Simulation summary

4H-SiC [P63mc], B on Si's site next to Mg on Si's site, on the quasi-cubic site of Si and the quasi-cubic site of Si, net spin 1 μB at charge -2 and 0 μB at charge -3, in a metastable form at charge -3
functional: r²SCAN
remark: the pair isn't bound at some charges
offset ΔQ of the potential energy curve minima for charge states -2 and -3: 0.70 amu^½ Å
peak atomic displacement for the -2/-3 charge-state pair: 0.07 Å